MS-PBEl predicts that CaHgBr$_{2}$ (R$\bar{3}$m, #166) (remark: doubtful: it includes the strain energy of another functional's geometry) has a ΔE$_{f}$ of -1.5 eV/atom.